First-principles data

KH2MnPO5 in Pmn21 was studied in DFT-PBEsol (remark: not the ground state), where its largest single-site spin moment (m_max) equals 4.063 μ_B.
A vanadium-on-Hf substitution in trigonal HfSnSe2Te2 in P-3m1 (site fraction 1/4) was studied in HSE06+D3(BJ), where its largest single-site spin moment (m_max) equals 1.912 μ_B.
P substituting for S (next to 2 Cu and 1 V) in RbCu2VS4 in Ama2 (1 in 16) was studied in hybrid DFT (HSE06) (remark: doubtful: the result may have an error that comes from the set-up or the analysis), where its largest single-site spin moment (m_max) equals 0.288 μ_B.
Within DFT-PBEsol, monoclinic Sr4In8O15N in Pm is found to have a largest single-site spin moment (m_max) of 0.668 μ_B.
Within SCAN, C substituting for O (site 3 of 3) in CaV2O6 in C2/m (1 in 18) (remark: doubtful: differences from other cells or methods may come from unequal k-meshes, smearings or other settings) is found to have a largest single-site spin moment (m_max) of 0.723 μ_B.
The (11-20) facet of rhombohedral AgCuF6 in R-3 (film 10.5 angstroms in thickness) was studied in hybrid DFT (HSE06) (remark: doubtful), where its largest single-site spin moment (m_max) equals 1.240 μ_B.
Within mBEEF, monoclinic Ba2V3O9 in P21 is found to have a largest single-site spin moment (m_max) of 1.050 μ_B.
Within N12, tetragonal Tl2MnSnTe4 in I-42m (remark: not the ground state) is found to have a largest single-site spin moment (m_max) of 4.108 μ_B.
tetragonal KCeSe4 in P4/nbm was studied in DFT (r2SCAN), where its largest single-site spin moment (m_max) equals 0.888 μ_B.
A sheet of MnPt2Se6 was studied in r2SCAN+rVV10, where its largest single-site spin moment (m_max) equals 3.369 μ_B.
Within hybrid DFT (HSE06), tetragonal Mn4CoNiAl2 in P-4m2 (remark: doubtful) is found to have a largest single-site spin moment (m_max) of 3.856 μ_B.
Within TASK, monoclinic K6Cd6OCl17 in C2 is found to have a largest single-site spin moment (m_max) of 0.803 μ_B.
The (010) facet of copper(II) molybdate-III (film 4.8 angstroms in thickness) was studied in PBEsol+SOC (remark: not the ground state), where its largest single-site spin moment (m_max) equals 0.581 μ_B and its maximum absolute local orbital moment equals 0.107 μ_B.
Within DFT (r2SCAN), Mn_Cu in orthorhombic CoAg2Cu in Pmm2 (12.5% Mn substitution) is found to have a largest single-site spin moment (m_max) of 4.139 μ_B.
Within r2SCAN+rVV10, neutral V_Cs in cubic Cs2LiYI6 in Fm-3m (periodic cell with 40 atoms) is found to have a largest single-site spin moment (m_max) of 0.036 μ_B.
Within DFT (r2SCAN), Ge substituting for As in AsOF in Cc (1 in 12) (remark: doubtful: differences from other cells or methods may come from unequal k-meshes, smearings or other settings) is found to have a largest single-site spin moment (m_max) of 0.119 μ_B.